Simulation summary

When an O dangling bond (backed by one Si) near the interface of SiO2 on the polar faces of 4H-SiC (3.3 Å into the amorphous SiO2 from interface 1, the Si face, (0001), of 4H-SiC against SiO2, total charge 0, reaction: O-H + H′2 → O-H′ + HH′) is calculated with RPBE + transition-state theory with a kT/h prefactor (remark: one path at one site in one model; the same calculation in HSE06 missed its lab check), the order of magnitude, log10(k/s⁻¹), of the forward rate with zero-point vibrational energy correction at 125 °C is -27.0, the order of magnitude, log10(k/s⁻¹), of the forward rate with zero-point vibrational energy correction at 400 °C is -10.5, the log10 k_r (s⁻¹, ZPE-corrected, T = 125 °C) is -27.5 and the log10 k_r (s⁻¹, ZPE-corrected, T = 400 °C) is -10.8.